First-principles data

Formula	Space group	System	Method	Remark	Quadrupole coupling eQVzz/h of ⁶⁹Ga [MHz]	Net spin on the atom (in its Voronoi cell) [electrons]
wurtzite GaN	P63mc	B on Ga's site next to interstitial Be, charge +1, spin 1/2, about Cs symmetry, nucleus: Ga with 4 N at 1.93 to 2.04 Å, 3.25 Å from the atom with the most spin, mean of 2 alike	DD-PBE0 on HSE06 geometries	this charge is never the stable one	18.3	0.007